Calculated properties

- Ag2 Ca3 Zn1 (space group Cmmm), neutral Ag vacancy, 24 atoms per supercell, pure elements as reference: hybrid DFT (HSE06) (remark: doubtful: it includes the strain energy of another functional's geometry) E_f 0.70 eV